1. Ag2MgSiSe4 (space group Pc), (010) surface: DFT (r2SCAN) ionization potential (IP) 5.86 eV
2. monoclinic Ga2Se5 (space group No. 5), (20-1) surface: r2SCAN+rVV10 ionization potential (IP) 5.46 eV
3. X2-Sc2SiO5 (space group C2/c), (10-1) surface: DFT (r2SCAN) ionization potential (IP) 7.53 eV
4. ZnMnSi2O6 (space group P21/c), (010) surface: r2SCAN+U ionization potential (IP) 6.27 eV
5. tetragonal Ga2Mg2N4Sr (space group No. 83), (120) surface: DFT (r2SCAN) ionization potential (IP) 3.02 eV
6. monoclinic LaO6SbSr2 (space group No. 14), (111) surface: DFT (r2SCAN) ionization potential (IP) 5.52 eV
7. Ba3(PSe4)(PO4) (space group P-1), (001) surface: r2SCAN+rVV10 ionization potential (IP) 5.20 eV
8. Ag2Se (space group Pnma), (210) surface: r2SCAN+rVV10 ionization potential (IP) 5.22 eV
9. CaBiTaO5 (space group P21/c), (21-1) surface: DFT (r2SCAN) ionization potential (IP) 6.34 eV
10. rhombohedral GaSiTe (space group No. 166), (0001) surface: DFT (r2SCAN) ionization potential (IP) 5.26 eV
11. HoCrO3 (space group Pnma), (121) surface: r2SCAN+U (remark: 4f levels left out) ionization potential (IP) 5.36 eV
12. orthorhombic InTe3Y (space group No. 40), (010) surface: r2SCAN+rVV10 ionization potential (IP) 5.74 eV
13. Sr4SeS3 (space group C2/m), (31-1) surface: r2SCAN+rVV10 ionization potential (IP) 4.76 eV
14. NiTi7(CO3)16 (space group P-1), (101) surface, no spin: DFT (r2SCAN) ionization potential (IP) 7.61 eV
15. tetragonal MoO4Zr (space group No. 141), (112) surface: r2SCAN+rVV10 ionization potential (IP) 5.46 eV
16. hexagonal GaO3Y (space group No. 185), (11-20) surface: DFT (r2SCAN) ionization potential (IP) 6.08 eV
17. tetragonal AcNbO4 (space group No. 88), (001) surface: DFT (r2SCAN) ionization potential (IP) 6.88 eV
18. zinc-blende GaP, (110) surface: r2SCAN+rVV10 ionization potential (IP) 5.55 eV; vs observed: ionisation energy = 5.98 eV (single crystal, (110) face, 1x1 surface)
19. triclinic Na4O4Pb (space group No. 2), (101) surface: DFT (r2SCAN) ionization potential (IP) 4.75 eV
20. chalcopyrite CuAlSe2 (space group I-42d), (110) surface: DFT (r2SCAN) ionization potential (IP) 5.48 eV
21. Bi2TeS5 (space group Cmcm), (110) surface: r2SCAN+rVV10 ionization potential (IP) 5.97 eV
22. tetragonal F4Nb (space group No. 139), (001) surface: DFT (r2SCAN) ionization potential (IP) 6.20 eV
23. orthorhombic Se5Ti (space group No. 63), (010) surface: r2SCAN+rVV10 ionization potential (IP) 4.89 eV
24. orthorhombic Cd3GaO4 (space group No. 31), (010) surface: DFT (r2SCAN) ionization potential (IP) 4.58 eV